Calculated properties

| compound | symmetry | case | theory | remark | result |
|---|---|---|---|---|---|
| strontium gallium gold nitride Sr2GaAuN | P4/mmm | - | PET-OMat-S (machine-learned potential) | - | lowest ω_opt(Γ) (< 0 if imaginary) -83.79 cm^-1 |
| MoW3 intermetallic | Immm | -1% biaxial strain in the (010) plane | PET-OMat-S (machine-learned potential) | - | lowest ω_opt(Γ) (< 0 if imaginary) 132.0 cm^-1 |
| BaInGa3 intermetallic | I-4m2 | - | PET-MAD-S 1.6 (machine-learned potential) | - | lowest ω_opt(Γ) (< 0 if imaginary) 62.19 cm^-1 |
| HfZr2Ru3 intermetallic | P4/mmm | - | r²SCAN | - | lowest ω_opt(Γ) (< 0 if imaginary) 80.15 cm^-1 |
| MgZn4O5 | I-4m2 | - | HSE06 | - | lowest ω_opt(Γ) (< 0 if imaginary) 93.69 cm^-1 |
| Ga4N3P | Pm | - | PET-MAD-S 1.6+D3(BJ) (machine-learned potential) | - | lowest ω_opt(Γ) (< 0 if imaginary) 110.9 cm^-1 |
| InAl2PAs2 | I-4m2 | - | PET-MAD-S 1.6 (machine-learned potential) | - | lowest ω_opt(Γ) (< 0 if imaginary) 70.54 cm^-1; average lattice thermal conductivity at 300 K 21.59 W/(m·K); phonon thermal conductivity perpendicular to the c-axis at 300 K 25.08 W/(m·K); Tr(κL)/3 at 300 K with zero isotopic mass variance 21.63 W/(m·K) |
| SrMgHgN2 | I4mm | - | r²SCAN | - | lowest ω_opt(Γ) (< 0 if imaginary) -189.8 cm^-1 |
| ZrRuPtZn intermetallic | Pmmm | - | HSE06 | - | lowest ω_opt(Γ) (< 0 if imaginary) 130.4 cm^-1 |
| scandium vanadium aluminum nitride Sc2VAlN | P4/mmm | - | MACE-MPA-0 (machine-learned potential) | - | lowest ω_opt(Γ) (< 0 if imaginary) 152.7 cm^-1 |
| Mn2CoZn intermetallic | P4mm | - | PBEsol | doubtful: two programs disagree under PBEsol | lowest ω_opt(Γ) (< 0 if imaginary) 167.1 cm^-1 |
| YAuGa intermetallic | P63/mmc | - | MACE-MPA-0 (machine-learned potential) | - | lowest ω_opt(Γ) (< 0 if imaginary) -46.30 cm^-1 |
| As3BN4 | P-43m | on the lattice of In3BN4 | SevenNet-0 (machine-learned potential) | - | lowest ω_opt(Γ) (< 0 if imaginary) -326.2 cm^-1 |
| Be2Cd2Se3S | Cm | - | r²SCAN | - | lowest ω_opt(Γ) (< 0 if imaginary) 39.99 cm^-1; mean high-frequency relative permittivity 5.968; polarization-averaged long-wavelength refractive index 2.443 |
| Tl2CdZnF6 | P4/mmm | at 8 GPa | r²SCAN | - | lowest ω_opt(Γ) (< 0 if imaginary) -45.27 cm^-1; mean high-frequency relative permittivity 3.282; polarization-averaged long-wavelength refractive index 1.812; extraordinary minus ordinary refractive index 0.004 |
| sodium gallate | R-3m | - | r²SCAN | - | lowest ω_opt(Γ) (< 0 if imaginary) 177.7 cm^-1; mean high-frequency relative permittivity 3.299; polarization-averaged long-wavelength refractive index 1.816; extraordinary minus ordinary refractive index -0.175 |